DFT results

Q: What does RPBE on rescaled r²SCAN geometries give for diffusion of interstitial Br in MoN (molybdenum mononitride) (Pnma, #62) (host N pushed off its site and replaced by Br in the relaxed initial state) (remark: not checked against measurements; the small cell strains the interstitial, raising its energy; the small cell strains the saddle, raising its energy; the barrier along one axis is at rougher settings; one hop wasn't confirmed by a DFT saddle, so a barrier may be higher; a lower path may have been missed)?
A: The migration energy Em along [010] excluding zero-point energy is 4.49 eV and the migration energy Em along [010] including r2SCAN ZPE is 4.48 eV.